LaNb$_{4}$S$_{8}$ [P6$_{3}$/mmc]
functional: r²SCAN
G: 41 GPa
modulus of elasticity in tension: 103 GPa